Relaxed structures from a DFT study of a free-standing 0.81 nm thick (101) film of Al3Hf (I4/mmm); D022 structure, 9 atomic layers, both faces Al-terminated and cut 0.90 Å above the next Al layer

They can include metastable forms, forms that only their symmetry keeps from distorting, and reference structures, such as a clean host or a free molecule. Many lattices were held, and may come from another functional.

A film (7 Al and 2 Hf atoms), relaxed in PBEsol:
9
Lattice="3.919 0 0 1.9595 4.839 0 0 0 22.2" pbc="T T F"
Al 1.959 2.997 7.686
Al 3.919 4.509 8.461
Hf 3.919 1.597 9.246
Al 1.959 3.617 10.273
Al 1.959 0.793 11.1
Al 3.919 2.809 11.927
Hf 1.959 4.829 12.954
Al 1.959 1.917 13.739
Al 3.919 3.428 14.514

A film (7 Al and 2 Hf atoms), relaxed in r2SCAN:
9
Lattice="3.919 0 0 1.9595 4.839 0 0 0 22.2" pbc="T T F"
Al 1.959 3.047 7.686
Al 3.919 4.5 8.475
Hf 3.919 1.599 9.234
Al 1.959 3.612 10.277
Al 1.959 0.793 11.1
Al 3.919 2.813 11.923
Hf 1.959 4.827 12.966
Al 1.959 1.926 13.725
Al 3.919 3.379 14.514
